r²SCAN shifted to the HSE06 gap gives O12 Te1 W3 in P1 a photon energy hν at the 1 per micron onset of direct absorption of 3.92 eV, a theoretical onset energy in excess of the band gap Eg of 0.60 eV, a photon energy hν at the 10 per micron onset of direct absorption of 4.47 eV, a coefficient of direct absorption for 589 nm light of 0.00 per μm and a photovoltaic efficiency limit of a 0.5 μm film from direct optical transitions of 0.1 %.
DFT-r2SCAN predicts that Cd3 K1 Li1 O4 in Cm has a main component Vzz of the EFG tensor at K of 2.73 ×10²¹ V/m², an electric field gradient asymmetry η at the potassium nucleus of 0.24, a magnitude of CQ(K) of 3.99 MHz, a highest-frequency K NQR line of 2.01 MHz, a main component Vzz of the EFG tensor at Li of -0.115 ×10²¹ V/m² and an electric field gradient asymmetry η at the lithium nucleus of 0.73.
DFT-r2SCAN predicts that Ag2 Ga1 In1 O4 in P-3m1 has an average QTAIM atomic volume of Ag of 19.4 Å^3, an average QTAIM atomic volume of In of 10.9 Å^3, an average QTAIM atomic volume of Ga of 7.8 Å^3 and an average QTAIM atomic volume of O of 12.3 Å^3.
r²SCAN+U+rVV10 shifted to the HSE06 gap gives Ag1 I3 V1 in R-3 an ordinary index no at 589 nm (E ⊥ c) of 2.34 and a nc(589 nm) of 2.19.
DFT-r2SCAN predicts that Nb2PdGa in P4/mmm has an electronic density of states at the Fermi level N(EF) of 0.62 per eV per atom.
r²SCAN+rVV10 predicts that Sb3 Se4 in C2/m has a CIELAB lightness L* of 78, a CIELAB red-green coordinate a* of 1, a b* value of -4 and a chroma C* of 4.
DFT-r2SCAN predicts that Au2 Ge3 La1 in I4/mmm has a total DOS at the Fermi energy calculated with SOC of 0.32 per eV per atom.
r²SCAN+rVV10 predicts that Ga2 Sb1 Sn1 in I-42d has an imaginary part of the interband dielectric function at 3 eV of 12 and an imaginary part of the interband dielectric function at 5 eV of 9.9.